{"formula": "CuCoO₃", "sg": "R-3", "case": "at T = 600 K", "xc": "r2SCAN+U", "Λ_median of heat-carrying phonons [nm]": 43, "median v_g (heat carriers) [km s⁻¹]": 4.1, "median relaxation time τ of the heat carriers [ps]": 8.6}
{"formula": "olivine-type Mn₂SnSe₄", "case": "at T = 300 K", "xc": "r2SCAN+rVV10", "Λ_median of heat-carrying phonons [nm]": 22, "median v_g (heat carriers) [km s⁻¹]": 1.9, "median relaxation time τ of the heat carriers [ps]": 9.5}
{"formula": "wurtzite beryllium oxide", "sg": "P6₃mc", "case": "at T = 300 K", "xc": "r²SCAN", "Λ_median of heat-carrying phonons [nm]": 100, "median v_g (heat carriers) [km s⁻¹]": 6.7, "median relaxation time τ of the heat carriers [ps]": 15}
{"formula": "Mn₂VO₃(PO₄)", "sg": "Cm", "case": "at T = 300 K", "xc": "r2SCAN+U", "Λ_median of heat-carrying phonons [nm]": 13, "median v_g (heat carriers) [km s⁻¹]": 3.1, "median relaxation time τ of the heat carriers [ps]": 3.6}
{"formula": "CrVO4-type indium phosphate", "sg": "Cmcm", "case": "at T = 300 K", "xc": "r²SCAN", "Λ_median of heat-carrying phonons [nm]": 53, "median v_g (heat carriers) [km s⁻¹]": 3.2, "median relaxation time τ of the heat carriers [ps]": 16}
{"formula": "YOF", "sg": "Pnma", "case": "at 600 K", "xc": "r²SCAN", "Λ_median of heat-carrying phonons [nm]": 8.4, "median v_g (heat carriers) [km s⁻¹]": 3.4, "median relaxation time τ of the heat carriers [ps]": 2.1}
{"formula": "Cu2ZnO3", "sg": "Pmmn", "case": "at 300 K", "xc": "r²SCAN", "Λ_median of heat-carrying phonons [nm]": 30, "median v_g (heat carriers) [km s⁻¹]": 2.7, "median relaxation time τ of the heat carriers [ps]": 12}
{"formula": "CsSmCdTe₃", "sg": "Cmcm", "case": "at T = 300 K", "xc": "r2SCAN+rVV10", "Λ_median of heat-carrying phonons [nm]": 15, "median v_g (heat carriers) [km s⁻¹]": 1.3, "median relaxation time τ of the heat carriers [ps]": 12}
{"formula": "Y₂NiB₄O₁₀", "sg": "P2₁/c", "case": "at T = 300 K", "xc": "r2SCAN+U", "Λ_median of heat-carrying phonons [nm]": 69, "median v_g (heat carriers) [km s⁻¹]": 4.5, "median relaxation time τ of the heat carriers [ps]": 16}
{"formula": "barium magnesium tantalate", "sg": "P-3m1", "case": "at T = 600 K", "xc": "r²SCAN", "Λ_median of heat-carrying phonons [nm]": 12, "median v_g (heat carriers) [km s⁻¹]": 2.8, "median relaxation time τ of the heat carriers [ps]": 4.6}
{"formula": "Cu₃AsSe₃S", "sg": "Cm", "case": "at T = 300 K", "xc": "r²SCAN", "Λ_median of heat-carrying phonons [nm]": 99, "median v_g (heat carriers) [km s⁻¹]": 2.2, "median relaxation time τ of the heat carriers [ps]": 40}
{"formula": "copper hydroxyfluoride", "sg": "P2₁/c", "case": "at T = 300 K", "xc": "r2SCAN+rVV10", "Λ_median of heat-carrying phonons [nm]": 30, "median v_g (heat carriers) [km s⁻¹]": 2.9, "median relaxation time τ of the heat carriers [ps]": 8.9}